r²SCAN gives ReYC2 (space group P63/mmc) a volume of 12.1 Å³/atom.

PBEsol gives Al2GaC (space group P3m1) a formation energy of -0.03 eV/atom.

BSE on r²SCAN predicts that thionyl fluoride (space group Pmn21) has a linear dichroism of the S K edge of 1.83 Mb and a depth of the S K edge's first peak under the conduction band by the Bethe-Salpeter equation of 7.0 eV.

r²SCAN gives the (211) surface plane of CdAgSCl (space group P4/mmm) (remark: perhaps lowered by a distortion) a surface energy of 0.28 J/m2.

r²SCAN+rVV10 gives InTl3Se4 (space group I-42m) a bulk modulus of 31 GPa.

r²SCAN+rVV10 predicts that Sn2InBr5 (space group I4/mcm) has a density of 5.12 g/cm³, an energy above competing phases of 0 meV/atom and a cohesive energy of 2.94 eV/atom.

r²SCAN gives ZrCaSb (space group I4/mmm) a net magnetic moment of 0.00 μB/atom.

r²SCAN gives Al14Zn3Ta2Ge (space group I4/mmm) a net magnetic moment of 0.00 μB/atom.

r²SCAN gives Ti2GeO6 (space group Pbcn) a net magnetic moment of 0.00 μB/atom.

r²SCAN gives ScCu3Ga2 (space group P-3m1) a shear modulus of 40 GPa and a Young's modulus of 106 GPa.

r²SCAN predicts that AgScGeSe3 (space group R3m) has a bulk modulus of 51 GPa.

r²SCAN predicts that RhScSe3 (space group R3c) has a density of 5.93 g/cm³, an energy above competing phases of 142 meV/atom and a cohesive energy of 4.51 eV/atom.

r²SCAN gives V9ON8 (space group P-6m2) a density of 6.36 g/cm³, an energy above competing phases of 18 meV/atom, a cohesive energy of 6.06 eV/atom and a states at Fermi level of 0.15 per eV per atom.

the Bethe-Salpeter equation (on r²SCAN's bands) gives tantalum oxide dichloride (space group C2/m) a binding energy of the lowest singlet exciton by the Bethe-Salpeter equation of 0.757 eV, a height of the lowest singlet exciton above the lowest triplet of 321.8 meV and a separation of the lowest singlet from the first that isn't dark of 0.000 meV.

HSE06 gives Al2Ca3As4 (space group C2/c) a formation energy of -1.08 eV/atom.

strained cells' levels (r²SCAN, without spin-orbit coupling) predicts that InAuSiTe4 (space group P222) has an electrons' deformation potential of 4.4 eV.